DFT results

[DFT-r2SCAN] amorphous Ga2O3, O atom (bonded to 3 Ga; 3.48 Å from the defect) at an O vacancy (charge 0; the missing O was bonded to 3 Ga; nearest metals Ga at 1.4 Å, Ga at 1.5 Å, Ga at 2.8 Å, Ga at 3.2 Å and Ga at 3.3 Å) (remark: such values missed their lab check; a learned potential made the glass): ¹⁷O NMR quadrupolar coupling parameter C_Q = 4.43 MHz, EFG asymmetry parameter η = 0.37
[r2SCAN+rVV10] clean NiAl(110) surface with an adsorbed Pt_3 cluster, lowest-energy 3D or upright configuration: shortest Pt-Pt bond length in the cluster = 2.48 Å, shortest bond length to surface Ni = 2.47 Å, cluster net charge from Bader analysis = -2.34 e, ms of the cluster (Hirshfeld, net) = 0.6 μ_B, cluster–support adhesion energy, E_adh (gas-phase cluster fixed in the adsorbed geometry as reference, positive for binding) = 8.28 eV